{"formula": "a single Y adatom on bare TiN(100)", "xc": "r2SCAN+rVV10", "remark": "this method missed its lab check on barriers; the program warned about an electronic state", "activation energy for adatom hopping along the easiest direction [eV]": 0.226}
{"formula": "the reaction H2* → 2 H* on Al-terminated Al3Ta(110) precovered with 8.6 CH3 per nm²", "case": "1.4 nm² cell", "xc": "harmonic transition-state theory on rev-vdW-DF2", "remark": "this method missed its lab check on clean surfaces' barriers; the layer has a lower arrangement that the search missed; the saddle is mainly another motion than the bond's breaking", "log10 of the forward rate coefficient in s⁻¹ at 200 °C": 3.2, "log10 of the forward rate coefficient in s⁻¹ at 300 °C": 4.5, "log10 of the forward rate coefficient in s⁻¹ at 400 °C": 5.4, "decadic logarithm of the reactive sticking coefficient at 300 °C in the absence of blocking by the layer": -7.2}
{"formula": "pair of neutral Os and Ir atoms in vacuum", "case": "lowest electronic state found, head-on collision, by centre-of-mass energy", "xc": "scalar-relativistic ωB97M-V", "remark": "not checked against measurements", "distance of closest approach at 300 eV [Å]": 1.000, "distance of closest approach at 1000 eV [Å]": 0.772, "distance of closest approach at 3000 eV [Å]": 0.585}
{"formula": "gaseous SiMeI", "case": "name: iodo(methyl)silicon", "xc": "binary-encounter-Bethe (BEB) theory on G0W0 levels//ωB97X-D3(BJ)", "remark": "not checked against measurements", "electron energy E_max at peak ionization cross section [eV]": 56}
{"formula": "GeH4 on substrate-free monolayer h-BN", "case": "coverage 0.74 per nm², intact", "xc": "ωB97M-V//r2SCAN+rVV10", "remark": "not checked against measurements", "E_slab+ads − E_slab − E_ads,free [eV]": -0.24}
{"formula": "B in a subsurface interstitial site below the Ni-terminated (100) face of Ni2Si in the δ phase", "case": "axes b < a < c, 1.9 B atoms/nm², most stable site 2.15 to 4.3 Å deep", "xc": "RPBE on rescaled rev-vdW-DF2 geometries", "remark": "the same calculation in rev-vdW-DF2 missed its lab check on pure metals; the clean slab may be magnetic; a host atom moved far off its site; metastable, as a structure with a displaced host atom lies lower", "ΔE_abs for BH3(g) → B(abs) + 3/2 H2(g) (negative if exothermic) [eV]": 0.87}
{"formula": "TS of the protolysis IrF6(g) + (CH3)2NNH2(g) → Ir(CH3N(CH3)NH)F5(g) + HF(g)", "case": "doublet path", "xc": "ωB97X-D3(BJ)", "r_Ir–F (breaking bond) [Å]": 2.10, "MBO of the breaking Ir–F bond": 0.51, "r_H–N (breaking bond) [Å]": 1.15, "MBO of the breaking H–N bond": 0.63, "interatomic distance R(Ir-N) of the incipient bond [Å]": 2.18, "Mayer bond order of the forming Ir-N bond": 0.49}
{"formula": "hafnium zirconate", "sg": "Pc", "case": "point defect Co_Hf, polar orthorhombic phase, Hf and Zr in alternate (001) planes, charge +1, spin 1, about C1 symmetry, nucleus: Hf with 7 O at 2.01 to 2.55 Å, 4.09 Å from the atom with the most spin", "xc": "PBEsol on HSE06 geometries", "remark": "a lower, rearranged state exists; the ground state is unsure; another electronic state than HSE06's", "Voronoi atomic spin population ρ [electrons]": -0.006}
{"formula": "Ru(acac)3* → Ru(CH3C(O)CHC(CH2)O)(acac)2* + H* step on ruthenium (10-15) bearing 5.9 adsorbed Al atoms per nm²", "case": "1.69 nm² cell, acac: acetylacetonate", "xc": "rev-vdW-DF2", "C–H distance in the transition state, breaking bond [Å]": 1.49, "ν‡ (magnitude of the imaginary frequency, fixed slab) [cm-1]": 948, "net charge on the adsorbate at the saddle point (Bader partitioning) [e]": -1.76}
{"formula": "extra nickel atom in amorphous SiOₓ where x = 1.75", "case": "Fermi level at mid-gap", "xc": "HSE06 on r2SCAN geometries", "remark": "not checked against measurements; the glass is a bond-switching model", "most stable charge state [e]": 0.00}
{"formula": "a-In–Ga–Zn–O with cation ratio In:Ga:Zn = 2:3:1", "case": "In atom (bonded to 4 O; to 5 O without the defect; 2.19 Å from the defect) at an O vacancy (charge 0; the missing O was bonded to 2 In and 2 Ga; nearest metals Ga at 1.6 Å, In at 2.0 Å, In at 2.2 Å, Ga at 2.2 Å and Zn at 3.5 Å)", "xc": "HSE06 on r2SCAN geometries", "remark": "such values missed their lab check, which had only other elements; a learned potential made the glass", "¹¹⁵In nuclear quadrupole coupling constant (C_Q) [MHz]": 334}
{"formula": "hydroxylated monoclinic ZrO2(-111), with 4.5 bridging OH per nm²", "case": "surface Zr atom (bonded to 6 O, and to Cl of the adsorbate; 1.6 Å below the adsorbate-free surface's top heavy atom; one of 2 alike) beside intact adsorbed BCl3, coverage 0.75 per nm²", "xc": "r2SCAN ΔSCF on r2SCAN+rVV10 geometries", "remark": "its lab check passed, but had no case like this; its calibration, in a metal, may not carry over; a bond of the surface opens; less sure for a transition metal in a compound", "Zr 3d5/2 binding energy (referenced to the vacuum level of the adsorbate-free surface, calibrated to one measured line) [eV]": 186.30}
{"formula": "splitting of surface-bound Ta(CH3O)2(NH2) into surface-bound Ta(CH3O)2 and NH2 on the nitrogen-terminated (10-11) face of the epsilon phase of TaN", "xc": "r2SCAN+rVV10//rev-vdW-DF2", "remark": "this method puts whole depositions too far uphill", "reaction energy with each species adsorbed separately [eV]": -0.47}
{"formula": "4H-carborundum", "case": "complex formed by a vanadium atom occupying a Si lattice site and a P atom occupying a C lattice site, 4H polytype, charge +1, spin 1/2, on the quasi-cubic site of C and the quasi-cubic site of Si, about Cs symmetry, nucleus: C with 3 Si at 1.86 Å and 1 V at 1.96 Å, 1.96 Å from the atom with the most spin, mean of 2 alike", "xc": "r2SCAN on HSE06 geometries", "remark": "in a test radical the isotropic part was over 25% off the all-electron value", "¹³C Fermi contact term a [MHz]": -9.41, "b(¹³C) (where A∥ = a + 2b) [MHz]": 2.90}
{"formula": "V_N–F pair near the Si3N4/Al0.25Ga0.75N heterointerface on the polar faces", "case": "3.9 Å into the Al0.25Ga0.75N from interface 1, the metal face, (0001), of Al0.25Ga0.75N against Si3N4", "xc": "HISS", "remark": "one site in one model; not checked against measurements", "ΔE(passivation) with F2 molecules as the source or sink of atoms, for ε_F at midgap in Al0.25Ga0.75N (negative values exothermic) [eV]": -4.55, "ΔE_pass for HF → 1/2 H2 passivation (exothermic < 0), E_F at midgap of Al0.25Ga0.75N [eV]": -1.51}
{"formula": "hydroxylated wurtzite ZnO(0001) (5.6 bridging OH/nm²)", "case": "surface Zn atom (bonded to 4 O; 1.2 Å below the adsorbate-free surface's top heavy atom; one of 5 alike) beside reacted SiHMe3 (split into C3H9Si (on O) and H (on Zn)), coverage 0.92 per nm²", "xc": "r2SCAN on r2SCAN+rVV10 geometries", "remark": "the slab has an unscreened polarization field; other products may be lower", "Bader atomic charge q(Zn) in the electronic ground state [e]": 1.29, "final-state partial charge on Zn from Bader analysis, including the charge of the core hole [e]": 1.86, "difference between the highest and lowest initial-state Zn 2p3/2 shifts of like atoms [eV]": 0.51}
{"formula": "transfer of a (CH3)3CN ligand from adsorbed Mo((CH3)3CN)2(N(CH3)2)2 to the Mo(321) surface, giving Mo((CH3)3CN)(N(CH3)2)2* + (CH3)3CN*, with 5.4 Al atoms per nm² already adsorbed", "case": "1.67 nm² cell", "xc": "RPBE//rev-vdW-DF2", "remark": "the reactant is unbound in this method, so this means little", "E_a from the adsorbed reactant [eV]": 0.05}
{"formula": "amorphous In-Zn oxide (In:Zn = 5:1)", "case": "In atom (bonded to 5 O; 2.85 Å from the defect) at an O vacancy holding one H (charge -1; as H on metal; the missing O was bonded to 4 In; nearest metals In at 1.7 Å, In at 2.4 Å, In at 2.4 Å, In at 2.8 Å and Zn at 3.4 Å)", "xc": "HSE06 on r2SCAN geometries", "remark": "such values missed their lab check, which had only other elements; a learned potential made the glass; metals trap two of the electrons, and in HSE06 such forms are almost never as stable as charge +1", "¹¹⁵In nuclear quadrupole coupling constant (C_Q) [MHz]": -331}
{"formula": "monoclinic HfO2", "sg": "P21/c", "case": "N on O's site next to interstitial Li, charge +1, spin 1/2, on the O site with 3 Hf at a mean 2.08 Å, about C1 symmetry, nucleus: O with 3 Hf at 2.03 to 2.16 Å, 2.86 Å from the atom with the most spin", "xc": "PBEsol on HSE06 geometries", "remark": "this charge is never the stable one", "¹⁷O Fermi contact term [MHz]": -7.11, "¹⁷O anisotropic HFCC A_aniso (A∥ = A_iso + 2A_aniso) [MHz]": -5.05, "eQV_zz/h at the ¹⁷O nucleus [MHz]": 0.69, "Voronoi atomic spin population ρ [electrons]": 0.031}
{"formula": "near-interface P_C–H complex in the SiO2/4H-SiC(11-20) system", "case": "2.1 Å into the 4H-SiC from interface 1", "xc": "r2SCAN meta-GGA", "remark": "one site in one model; includes a wider rearrangement of the stack; not checked against measurements", "H binding energy E_b (vs. free atom, positive = bound, E_F at the 4H-SiC VBM) [eV]": 2.82}
{"formula": "bare tetragonal SrTiO3(001), SrO-ended", "case": "etch step CH2F2(g) → CH2F (on 1 O and 1 Sr) + F (on 2 Sr), with the surface's Ti-O and Sr-O parted (CH2F2 breaking its C-F bond), 1.21 nm² cell", "xc": "transition-state theory on RPBE//r2SCAN+rVV10", "remark": "not checked against measurements", "log10 of the rate of passing over the activation barrier in s⁻¹ per available site, gas reactant at 1 Torr, 25 °C": -29.6, "log10 of the rate of passing over the activation barrier in s⁻¹ per available site, gas reactant at 1 Torr, 250 °C": -16.1, "log10 of the rate of passing over the activation barrier in s⁻¹ per available site, gas reactant at 1 Torr, 600 °C": -8.7}
{"formula": "Cl diffusion along the Σ7 (321)[-111] symmetric tilt grain boundary in fcc Ir", "xc": "r2SCAN meta-GGA", "remark": "this method missed its lab check", "relative energy of substitutional Cl, referenced to the most stable Cl state there [eV]": 0.02, "energy difference between the substitutional Cl–vacancy pair on Ir sites and the most stable state of Cl there [eV]": 0.00}
{"formula": "amorphous Ga-Zn oxide (Ga:Zn = 2:1)", "case": "O atom (of a hydroxyl; neighbours Ga at 1.84 Å (which has 4 O), Zn at 2.00 Å (4 O); H at 0.973 Å; 0.97 Å from the defect) at interstitial H (charge +1; as a hydroxyl; nearest metals Ga at 2.5 Å, Zn at 2.6 Å, Ga at 3.2 Å, Zn at 3.3 Å and Ga at 3.3 Å), 1 eV broadening, energy scale calibrated to ZnO's measured peak", "xc": "r2SCAN with half a core hole", "remark": "not checked against measurements; a learned potential made the glass; includes a lasting rearrangement of the glass", "O K-edge peak absorption cross section (single peak) [Mb]": 1.60}
{"formula": "rutile (titania)", "case": "point defect Sc_Ti, charge -1, atom: Ti with 6 O at 1.90 to 2.00 Å, 3.0 Å from the defect", "xc": "HSE06 ΔSCF on r2SCAN geometries", "remark": "such values missed their lab check, which had only other elements", "ΔBE(Ti 2p) vs. defect-free bulk [eV]": -0.16}